Simulation summary

| compound | symmetry | system | theory | remark | result |
|---|---|---|---|---|---|
| interstitial O in non-crystalline In-Ga oxide of metal ratio In:Ga = 1:5 | - | site relaxing to a peroxide at q = 0, first O: d(O–Ga) = 2.00, 2.02 Å, second O: d(O–Ga) = 1.86 Å, d(O–In) = 2.52 Å | hybrid DFT (HSE06) | a learned potential made the glass; not checked against measurements, and a related check on crystals missed; a single hole may be bound too weakly; one site in one model | effective Hubbard correlation energy U of the defect -1.01 eV |
| the reaction AlHCl* → AlCl* + H* on Cu(111) | - | - | harmonic transition-state theory on rev-vdW-DF2 | this method missed its lab check on barriers | lg(k_fwd/s⁻¹) at 200 °C 12.8; lg(k_fwd/s⁻¹) at 300 °C 12.8; lg(k_fwd/s⁻¹) at 400 °C 12.9; log10 of the backward rate constant in site⁻¹ s⁻¹ at 300 °C and unit coverages 10.7 |
| alpha-Al2O3 | R-3c | C on O's site, in its lowest form at each charge | DFT (r2SCAN) | not checked against measurements | lowest eigenvalue of the elastic dipole tensor in charge state -2, with the Fermi level at the VBM (positive for lattice expansion) 7.9 eV; P2 (principal elastic dipole components ordered P1 ≤ P2 ≤ P3, positive = expansive), q = -2, EF = E_VBM 22.6 eV; highest elastic dipole principal value for the defect with charge -2, Fermi level at the top of the valence band (expansion positive) 28.3 eV |
| gaseous RuHF3 | - | name: trifluorohydridoruthenium | ωB97M-V//ωB97X-D3(BJ) | a ground state's spin is unsure | Ru(4d) character of the hole left by vertical ionisation 77 %; F(2p) character of the hole left by vertical ionisation 22 %; r_rms of the orbital vacated on vertical ionisation 1.2 Å |